Q: What does Boltzmann equation in r2SCAN, with In's mass set to 63.5 give for A-site-ordered spinel CuInCr4S8 (temperature: 300, mass of: In, mass: 63.5) (remark: without scattering by spins)?
A: The lattice thermal conductivity along b at 300 K by the Boltzmann equation in r2SCAN, with one element's mass changed is 12.57 W/(m K) and the lattice thermal conductivity along c at 300 K by the Boltzmann equation in r2SCAN, with one element's mass changed is 12.57 W/(m K).

Q: What does r²SCAN give for cubic Mo6OsGe (110) [Pm-3, No. 200]?
A: The work function is 4.24 eV.